Calculated properties

Crystal	Symmetry	Functional	Result
AuSnSe	P213	DFT (r2SCAN)	formation energy -0.27 eV per atom
Na2ZrCl6	P212121	r²SCAN+rVV10	net magnetic moment 0.00 μB per atom
PdBi4I2	I4/mcm	r²SCAN+rVV10, from the Fermi surface	mean plasma frequency 2.97 eV
LiTl2GaF6	R-3m	DFT (r2SCAN)	formation energy -2.62 eV per atom